Simulation summary

Compound	Space group	Case	Method	Remark	Energy of formation [eV]	measured
Pd2Si	Pnma	neutral Pd vacancy (4-fold site), 24-atom cell, Pd-rich	LAK	doubtful: it includes the strain energy of another functional's geometry	1.25	-
ordered HfSe₁.₅Te₀.₅	P3m1, no. 156	neutral Se antisite on the Te site, 24-atom cell, from the pure elements	LDA	doubtful: it includes the strain energy of another functional's geometry	-0.75	-
PbSiGe₂	P3m1, no. 156	neutral Si antisite on the Ge site (next to 3 Ge and 1 Pb), 32-atom cell, from the pure elements	PET-MAD-S 1.6 (machine-learned potential)	-	0.23	-
LuScNi₂Sb₂	R3m, no. 160	neutral Sc antisite on the Lu site, 24-atom cell, from the pure elements	PBEsol	-	-0.12	-
ScRh₃B	Pm-3m, no. 221	neutral Rh antisite on the Sc site, 40-atom cell, from the pure elements	PET-OMAD-S (machine-learned potential)	-	5.20	-
W₂MoS₆	Cm, no. 8	neutral H interstitial defect, 36-atom cell, from the pure elements	r2SCAN+rVV10	doubtful: it includes the strain energy of another functional's geometry	1.82	-
GeSi₂N₄	Pm, no. 6	neutral N vacancy (site 2 of 8), 28-atom cell, from the pure elements	PET-OMat-S+D3(BJ) (machine-learned potential)	-	4.79	-
In₂GaP₃	P3m1, no. 156	neutral Ga vacancy, under +0.5% of biaxial strain in the (0001) plane ({111} on the underlying cubic axes), 24-atom cell, from the pure elements	PBEsol	doubtful	4.01	-
NaCl-type HfC	-	neutral C vacancy, 32-atom cell, C-rich	r2SCAN	-	1.73	-
beta-Y₂Si₂O₇	C2/m, no. 12	neutral Si vacancy, 33-atom cell, from the pure elements	PBE	-	15.42	-
lonsdaleite Si	-	neutral monovacancy, 36-atom cell, from the pure elements	PBEsol	-	3.28	Si (Fd-3m): vacancy formation energy = 3.6 eV (EPR)
In3GaAl2Sb6	P-4m2	neutral Sb vacancy (site 3 of 3), 24-atom cell, from the pure elements	PBEsol	-	2.33	-